Simulation summary

Within r2SCAN+rVV10, the band of the bend of GeH bonded to Ge and Si (the higher in wavenumber of 2 such; one mode per cell) at the reacting site after the step GeH3* → GeH* + H2(g) (at the two atoms of one dimer (Ge-GeH3 and Ge-H)) on Si(001)-(2×1):H surface (termination intact outside the sites involved) (simulation cell of 2.4 nm²) (remark: the product may have lower forms) is found to have a harmonic wavenumber of 653 cm-1 and a harmonic wavenumber with D in place of H of 464 cm-1.
The band of the O-H stretch of weakly hydrogen-bonded OH bonded to Si (one mode per cell) at the reacting site before the step O-H* + SiH3(NiPr2) → O-SiH3* + HNiPr2 on OH-terminated α-cristobalite SiO2(101) with 4.9 single Si-OH groups per nm² (simulation cell of 1.6 nm²) was studied in rev-vdW-DF2 (remark: such values missed their lab check in r2SCAN+rVV10), where its harmonic wavenumber equals 3540 cm-1.